Simulation summary

compound, space group, system, functional, remark, result
ordered Hf0.5Zr0.5S0.25Se1.75, "P3m1, no. 156", "neutral vacant Se site (site 5 of 7), 48-atom cell, from the pure elements", TM, doubtful: it includes the strain energy of another functional's geometry, energy of formation 4.0 eV
Cs2KMoCl6, "Fm-3m, no. 225", -, LDA, -, CBM effective mass 1.92 m_0